- monoclinic NbBr<sub>3</sub>Cl [#9], non-spin-polarized: r2SCAN+D4 E<sub>form</sub> -1.16 eV/atom
- orthorhombic PbSnO<sub>2</sub> [#74]: r2SCAN+rVV10 magnetic moment 0.00 Bohr magnetons per atom